[PBE0] Li₃Cl₂Br in P3m1, no. 156, Se incorporated on the Br sublattice (site 1 of 2), 25% Se-doped (remark: doubtful: the moment doesn't fit the electron count, so bands are partly filled on this k-mesh): computed largest spacing between adjacent energy levels near the Fermi level = 2.817 eV, computed energy gap between occupied and unoccupied states = 0.000 eV, net spin magnetization integrated over the cell = 0.778 μ_B, max. atomic spin moment m_s = 0.511 μ_B